GGA-PBEsol predicts that Zr3WO8 (space group P1) has a density of states within about 0.4 eV of the Fermi level of 0.377 states/eV per atom.
GGA-PBEsol predicts that SnGe₂Si (space group Pmm2) has a density of states within about 0.4 eV of the Fermi level of 0.063 states/eV per atom and a highest zone-centre vibration of the computed cell of 356.7 cm⁻¹.
SCAN gives SnSi4Ge (space group Cm) a density of states within about 0.4 eV of the Fermi level of 0.101 states/eV per atom.
GAM predicts that intermetallic Y₂Cu₂Sn (space group P2/m) (remark: doubtful: it relaxed to a cell whose proportions differ from the given one's by over 8%) has a density of states within about 0.4 eV of the Fermi level of 0.738 states/eV per atom.
HSE06 gives intermetallic CoGa₂ (space group P4/mmm) a density of states within about 0.4 eV of the Fermi level of 0.391 states/eV per atom and a highest zone-centre vibration of the computed cell of 333.9 cm⁻¹.
HSE06 predicts that Ta₂Nb₂W₄B₃C (space group Cm) has a density of states within about 0.4 eV of the Fermi level of 0.296 states/eV per atom and an energy of mixing from TaNbW2C2 and TaNbW2B2 in the Pm structure of -1.701 meV/atom.
LDA (VWN) gives intermetallic Pd₂Ni₄ZnCd₅ (space group I4/mmm) a density of states within about 0.4 eV of the Fermi level of 0.429 states/eV per atom.
BEEF-vdW gives titanium monotelluride (space group Pnma) a density of states within about 0.4 eV of the Fermi level of 0.802 states/eV per atom.
HSE06 predicts that intermetallic FeIr₅ (space group Cmmm) (+1.2% [100] uniaxial strain) has a density of states within about 0.4 eV of the Fermi level of 0.619 states/eV per atom, a largest spin moment on one atom of 3.669 μB, an energy relative to the unstrained cell of 2.273 meV/atom and a uniaxial stress, positive in tension of 4.547 GPa.
r2SCAN+rVV10 predicts that Hf₂V₃NbN₆ (hafnium vanadium niobium nitride) (space group P-6m2) (at the lattice parameters of Hf₂Ta₃NbN₆) has a density of states within about 0.4 eV of the Fermi level of 0.441 states/eV per atom.
r²SCAN gives CoNiGa2 (space group P4/mmm) a density of states within about 0.4 eV of the Fermi level of 0.305 states/eV per atom, a spin polarisation near the Fermi level of 8.01 % and a largest spin moment on one atom of 1.096 μB.
LDA gives intermetallic Nb₂V₃Al (space group R-3m) a density of states within about 0.4 eV of the Fermi level of 1.023 states/eV per atom.